Calculated properties

Task: estimate the PBEsol on r2SCAN geometries result for Y on W's site in W2C (P-31m) (rich limits set by the pure elements or spontaneous vacancies, ignoring other compounds) (remark: not checked against measurements).
Answer: solution energy (W-rich, Y from bulk Y) 0.22 eV and solution energy (C-rich, Y from bulk Y) 0.11 eV

Q: What does ωB97M-V/SMD//B3LYP-D4 give for the aqueous cleavage of the Si-H bond of Si(OSiH3)(SiH3)2-H (a cluster model of silicon's native oxide) by NH2O⁻ (3 further explicit waters, etchant at 1 mol/L, associative path) (remark: this method missed its lab check)?
A: The Gibbs energy barrier at 25 °C (largest rise from the reactants or any minimum reached first) is 72.9 kJ/mol, the log10 of the Eyring rate per bond in s⁻¹ (25 °C, 1 mol/L of etchant) is 0.0 and the log10 of the second-order Eyring rate constant per bond in L mol⁻¹ s⁻¹ (25 °C, dilute limit) is 4.7.